[r2SCAN] Bi1 O3 Zn1 (space group R3): bulk modulus = 131 GPa
[r2SCAN0] Hf1 O32 Zr15 (space group P1): net magnetic moment = 0.00 μB per atom
[r2SCAN] C3 O1 Ti4 (space group R-3m): bulk modulus = 242 GPa
[r2SCAN] CoP3 (space group Im-3), (110) surface, no spin: surface energy = 1.69 J/m²